According to r²SCAN, tetragonal Ni₃LaGe₃ [P4/nmm] has a magnetic moment of 0.00 μ_B/atom.

According to r²SCAN, monoclinic Zr₅Y₂N₈ [C2/m] has a magnetic moment of 0.00 μ_B/atom.